HSE run on SnBi₄Se₇ (#164) finished: average electron effective mass = 0.16 m_0
r²SCAN run on In₃Al₂GaP₅Bi (#8) finished: average electron effective mass = 0.11 m_0